Simulation summary

## tetragonal RbKO (#129)
QSGW results
minimum direct band gap (QSGW): 5.64 eV